PBE+D3(BJ) gives Bi2OSCl2 in P-4m2 (remark: doubtful) a hole mass (harmonic mean over directions) of 0.737 m_e. GLLB-SC gives cubic perovskite CsCdBr3 in Pm-3m (remark: doubtful) a hole mass (harmonic mean over directions) of 0.575 m_e. DFT (PBE) predicts that In2Ga2SiO8 in C2/m has a hole mass (harmonic mean over directions) of 3.972 m_e. mBJ gives ScBiAl2O6 (scandium bismuth aluminum oxide) in R3 (+1.6% strain along the [0001] axis, no transverse cell relaxation) a hole mass (harmonic mean over directions) of 1.964 m_e. LAK predicts that HfGeO4 in R-3m (cell parameters taken from HfZrO4) has a hole mass (harmonic mean over directions) of 1.021 m_e. LAK gives Hf2SnSiO8 in I-4m2 (+3% biaxial strain in the (001) plane, other dimensions held) a hole mass (harmonic mean over directions) of 3.887 m_e, an energy relative to the unstrained cell of 26.42 meV/atom and a mean in-plane stress, positive in tension of 11.77 GPa. DFT (PBEsol) gives ordered Mg0.5Zn0.5SnO3 in Pm (+0.5% axial strain in the [010] direction) (remark: doubtful) a hole mass (harmonic mean over directions) of 0.701 m_e. DFT (PBE) predicts that ordered In0.5Al0.5Sb in P3m1 (cell parameters taken from GaAlSb2) has a hole mass (harmonic mean over directions) of 0.127 m_e. r2SCAN meta-GGA gives YAlGa2N4 (yttrium aluminum gallium nitride) in I-4 (-0.8% axial strain in the [001] direction) a hole mass (harmonic mean over directions) of 1.711 m_e, an energy relative to the unstrained cell of 0.207 meV/atom and a uniaxial stress, positive in tension of -0.601 GPa. DFT (PBE) gives ordered Ga1.5Al0.5O3 in Cm (-3.6% axial strain in the [010] direction) (remark: doubtful) a hole mass (harmonic mean over directions) of 3.735 m_e. DFT (PBE) gives YTaO4 (yttrium tantalum oxide) in P2_1 a hole mass (harmonic mean over directions) of 1.868 m_e. mBJ predicts that θ-Al2O3 in C2/m has a hole mass (harmonic mean over directions) of 4.029 m_e.